Nb (Im-3m), -1.6% biaxial strain in the (110) plane; AM05; reflectance at 589 nm 56.87 %; refractive index at 589 nm 3.231; extinction coefficient at 589 nm 3.473; refractive index at 193 nm 0.732; extinction coefficient at 193 nm 2.799 [experimental value: unstrained Nb (Im-3m): refractive index 2.26 (at 472 nm, bulk sample)]
Bi2O2ClBr, sheet; DFT-r2SCAN; ionization potential 7.62 eV
tetragonal AgCu2PTe4 (I-42m); N12; lowest optical phonon at the zone centre (negative if imaginary) 30.38 cm⁻¹
Al2Se3 (I41md); DFT-HSE06; computed smallest direct gap 3.553 eV; shear modulus (Hill average) 17.30 GPa; Young's modulus (Hill average) 42.95 GPa; elastic constant C11 70.50 GPa; elastic constant C12 11.79 GPa; elastic constant C13 10.80 GPa [experimental value: Al2Se3 (defect wurtzite, P63mc): band gap 3.1 eV (300 K)]
rhombohedral FrCs2Ag3Sb2 (R-3m); DFT-PBEsol (remark: without LO-TO splitting); highest zone-center phonon 200 cm-1
monoclinic WSSe (Pm), +0.75% uniaxial strain along [001]; r2SCAN+D3(BJ); longest distance from S to its first shell of neighbours 2.418 Å
monoclinic K2AcBiS4 (P2/m); DFT-HSE06; computed smallest direct gap 2.879 eV
β-silver aluminate; DFT-PBEsol; electron effective mass 0.36 m_e
rhombohedral CaAgCl6 (R-3m); DFT-PBEsol; formation energy -0.99 eV/atom
tetragonal calcium fluoride (CaF2) (P42/mnm); PBEsol+U; electron effective mass 0.60 m_e
Sn3Ge12Pb (P3m1); MACE-MPA-0 (machine-learned potential); volume 26.6 Å³/atom
orthorhombic BaSrZr2O6 (Imm2), +2% uniaxial strain along [100], other dimensions held; AM05; computed smallest direct gap 3.424 eV
triclinic CdAuF5 (P-1); DFT-HSE06; lattice constant a 4.204 Å; lattice constant b 5.290 Å; lattice constant c 5.903 Å; density 5.464 g/cm³; mean distance to the nearest neighbour 1.971 Å; shortest distance from Au to its first shell of neighbours 1.916 Å
rhombohedral RaPtCl6 (R-3m); r2SCANh; computed smallest direct gap 2.623 eV
orthorhombic KCa2BiO5 (Immm); MACE-MPA-0 (machine-learned potential); volume 16.2 Å³/atom
orthorhombic Au3B2 (Imma); PET-OMat-S (machine-learned potential); volume 14.5 Å³/atom
hexagonal Y3IrCuNiAl3 (P-6); DFT-PBEsol; volume 18.5 Å³/atom
Mg2PbZn2Te5 (R3m); vdW-DF-C09 (remark: doubtful: it includes the strain energy of another functional's geometry); formation energy -0.43 eV/atom
NaCdCO3F (P-6m2); DFT-PBEsol; lowest optical phonon at the zone centre (negative if imaginary) -190.1 cm⁻¹; mean electronic relative permittivity 2.726; long-wavelength refractive index (mean over directions) 1.651; birefringence (extraordinary less ordinary index) -0.174
orthorhombic PbH3Br (Cmc21); DFT (LDA); shear modulus (Hill average) 4.68 GPa; Young's modulus (Hill average) 12.91 GPa; Poisson's ratio (Hill average) 0.379
orthorhombic La4PtSe3 (Cmmm); v2-sregTM; computed band gap 0.00 eV
monoclinic CH4N2O (P21/c); HSE06+D3; density 1.398 g/cm³; mean distance to the nearest neighbour 1.092 Å; lattice constant b 6.317 Å; lattice constant c 12.39 Å; β of the conventional cell 90.21 °; mean distance from the O site to its first shell of neighbours 1.220 Å
monoclinic Sb2SSeTe (C2/m), -1% biaxial strain in the (100) plane; rev-vdW-DF2; lattice constant a 19.75 Å; lattice constant b 4.050 Å; lattice constant c 7.011 Å; density 5.740 g/cm³; mean distance to the nearest neighbour 2.850 Å; shortest distance from Te to its first shell of neighbours 2.968 Å
hexagonal UFe3B2 (P6/mmm), +4.5% biaxial strain in the (0001) plane, other dimensions held; PBEsol+SOC; density of states within about 0.2 eV of the Fermi level 0.882 states/eV per atom; energy relative to the unstrained cell 75.99 meV/atom; mean in-plane stress, positive in tension 23.52 GPa